Compound & Space group & System & Theory & Remark & Result \\
\hline
interstitial molecular N$_{2}$ in amorphous indium zinc oxide (In:Zn = 2:1) & - & E$_{F}$ at the CBM, relative to N$_{2}$ gas & HSE06 (relaxed in HSE06) & a learned potential made the glass; not checked against measurements; without dispersion & standard deviation of the energy of formation at charge 0 across sites neighbouring voids 0.38 eV \\
rearranged form of amorphous Si3N4 with F and NH, after replacing 1.7 N per nm² by 3 F each & - & removal of one surface atom as SiF4(g), simulation cell with a 1.16 nm² cross-section parallel to the surface & rev-vdW-DF2//r2SCAN+rVV10 & not checked against measurements; a rebuilt layer, which a real surface needn't reach; an upper bound; one patch of a glass that a learned potential made & minimum removal energy over the sites sampled, any ligands coming from the surface 4.66 eV \\
gas-phase ion-pair formation e⁻ + Ti(OiPr)4 → Ti(OiPr)3⁺ + OiPr⁻ + e⁻ & - & - & ωB97M-V//ωB97X-D3(BJ) & not checked against measurements & 0 K thermochemical limit for the reaction 8.75 eV \\
single carbon atom substituted into the ruthenium lattice 4.6 Å beneath the (10$\bar{1}$0) face & - & C displaced from the lattice site after relaxation & BEEF-vdW on rescaled rev-vdW-DF2 geometries & the same calculation in rev-vdW-DF2 missed its lab check on pure metals & substitution energy of C for Ru (C referenced to gas-phase CH$_{4}$ minus 2 H$_{2}$, Ru to solid Ru) 4.56 eV \\
wurtzite Al$_{0.75}$Sc$_{0.25}$N alloyed with Ga at 16.7% of the cation sites & - & film orientation (0001), +2% biaxial strain, Al$_{28}$Sc$_{12}$Ga$_{8}$N$_{48}$ simulation cell, one quasi-random structure & r2SCAN+rVV10 & - & density 3.762 g/cm³; effective frequency of polar phonons polarised perpendicular to c 582 1/cm; effective polar phonon frequency parallel to c 475 1/cm \\
Ti & P63/mmc & dissolved Mn & RPBE on r2SCAN geometries & the same calculation in r2SCAN missed its lab check & equilibrium E$_{a}$ for interstitial diffusion, from the ground-state site 1.26 eV \\
low-density a-InGaZnO$_{4}$ model with ρ = 4.75 g·cm⁻³ & - & In atom (bonded to 5 O; 3.81 Å from the defect) at an O vacancy (charge +2; the missing O was bonded to 3 In and 1 Ga; nearest metals In at 2.4 Å, In at 2.6 Å, Ga at 2.7 Å, In at 3.0 Å and Zn at 3.6 Å) & r2SCAN & not checked against measurements; a learned potential made the glass; the structure isn't a minimum in HSE06; includes a lasting rearrangement of the glass; without the cell's charged background, about 0.2 eV higher per unit of positive charge; with the core hole its sign may differ & In 1s binding energy shift without final-state effects, relative to the In average in the defect-free film 0.38 eV; defect-induced initial-state shift in the In 1s binding energy of the same atom 0.37 eV \\
gas-phase dissociative electron attachment e⁻ + n-C4F9 → CF3CF2CF2CF + F⁻ & - & parent molecule: nonafluorobutyl radical & PBE0-D3(BJ)//ωB97X-D3(BJ) & not checked against measurements & 0 K thermochemical limit for the reaction 1.76 eV \\
chlorine at a Σ = 19 (331)[1$\bar{1}$0] symmetrical tilt boundary in an fcc copper bicrystal & - & 1 solute atom per 1.11 nm² & r2SCAN & not checked against measurements & surface binding energy of the solute relative to a substitutional site in bulk Cu, negative for binding, for the site inherited from the cleaved boundary -3.80 eV \\
gallium aluminum nitride GaAl$_{7}$N$_{8}$ & Cm, monoclinic & Ti substitutional on Al, chemically ordered alloy, 4b site, 4 N neighbors, mean bond length 1.89 Å & HSE06 & less sure for a partly filled d or f shell; the host's gap may be too narrow; this method missed its lab check & (+1/0) donor level above the valence band 3.51 eV; (+1/0) donor level below the conduction band 1.72 eV; (0/−1) acceptor level above the valence band 4.88 eV; (0/−1) acceptor level below the conduction band 0.35 eV \\
monoclinic Ga$_{2}$O$_{3}$ & - & O vacancy, threefold-coordinated O site with two octahedral Ga neighbors, charge state +2, free-carrier scattering neglected, directionally averaged & r2SCAN + T-matrix and Boltzmann transport & this method missed its lab check on dopants that give free carriers; the defect's scattering is probably a little low; a lower structure may have been missed; this charge state may not be the stable one & lattice contribution to the thermal conductivity at 300 K with 1 × 10¹⁷ defects per cm³ 18.7 W/(m K); phononic thermal conductivity at 300 K with 1 × 10¹⁸ defects per cubic centimeter 18.6 W/(m K); lattice thermal conductivity (LTC) with 1 × 10^19 defects/cm^3 at T = 300 K 17.6 W/(m K); lattice thermal conductivity (LTC) with 1 × 10^20 defects/cm^3 at T = 300 K 12.8 W/(m K); lattice thermal conductivity at 300 K for a defect concentration of 1 × 10²¹ cm⁻³ 5.94 W/(m K) \\
H$_{2}$SO$_{4}$-induced splitting of the Si–N bond in a water-solvated silicon nitride cluster (Si(NH$_{2}$)$_{3}$-NH$_{2}$) & - & 3 extra explicit H2O, [preassociated etchant] = 1 M, associative mechanism & ωB97M-V/SMD//B3LYP-D4 & this method missed its lab check & electronic energy of the reactant complex relative to the isolated reactants -115.2 kJ mol⁻¹; electronic energy of the first saddle point (Si–O bond formation) measured from the separated reactants -108.9 kJ mol⁻¹; electronic energy ΔE of the addition intermediate referenced to the free reactants -183.3 kJ mol⁻¹; electronic energy of the second saddle point (Si-N breaking) relative to the separated-reactant asymptote -118.8 kJ mol⁻¹; electronic energy of the product complex relative to the isolated reactants -219.7 kJ mol⁻¹ \\
the gas-phase reaction CH3NCNCH3 → CH3NC + CH3N & - & - & optB88-vdW//PBE0-D3(BJ) & not checked against measurements & heat of reaction, ΔH, at 298 K 347.1 kJ mol⁻¹ \\
HfZrO4 & Pc & interstitial O, polar orthorhombic phase, Hf and Zr in alternate (001) planes, charge +1, spin 1/2, about C1 symmetry, nucleus: O with 2 Hf at 2.06 to 2.10 Å and 1 Zr at 2.19 Å, 3.4 Å from the atom with the most spin & DD-PBE0 on HSE06 geometries & this charge is never the stable one & isotropic ¹⁷O hyperfine constant A$_{iso}$ -4.57 MHz; uniaxial hyperfine constant b of the oxygen-17 nucleus (A∥ = a + 2b) -4.22 MHz; oxygen-17 quadrupole coupling constant (QCC) 1.74 MHz; site spin magnetisation (Voronoi-cell integration) 0.024 electrons \\
gas-phase reaction CoHBr → Co + HBr & - & - & PBE0-D3(BJ) & not checked against measurements & ΔrH(298 K) 210.4 kJ mol⁻¹; entropy of reaction at 298 K and 1 bar 106 J/(mol K) \\
an isolated pair of neutral Pd and Te atoms & - & lowest electronic state found, relative to the separate atoms & scalar-relativistic Hartree-Fock & not checked against measurements & interaction energy at a separation of 0.35 Å 9020.1 eV; interaction energy at a separation of 0.4 Å 6242.7 eV; interaction energy at a separation of 0.45 Å 4524.9 eV; interaction energy at a separation of 0.5 Å 3373.7 eV; interaction energy at a separation of 0.6 Å 1925.9 eV; interaction energy at a separation of 0.7 Å 1113.4 eV \\